Simulation summary

| Crystal | System | Theory | Remark | Result |
|---|---|---|---|---|
| cadmium-doped ZnS, hexagonal BN-like polymorph with planarity enforced, 25% cation-site doping | fully relaxed, single Zn<sub>36</sub>Cd<sub>12</sub>S<sub>48</sub> SQS | r²SCAN | not checked against measurements | energy relative to the wurtzite phase 305.3 meV per formula unit |
| polar orthorhombic (Pca21) Hf<sub>0.5</sub>Zr<sub>0.5</sub>O<sub>2</sub> with Ag on 6.25% of the cation sites and compensating vacancies on 4.69% of the O sites | stress-free, single Hf<sub>15</sub>Zr<sub>15</sub>Ag<sub>2</sub>O<sub>61</sub> special quasirandom structure, lowest-barrier path found without constraints for polarization reversal in 32 formula units | GGA-PBEsol | not checked against measurements; its saddle is one of uniform reversal | switching barrier 14.2 meV per formula unit |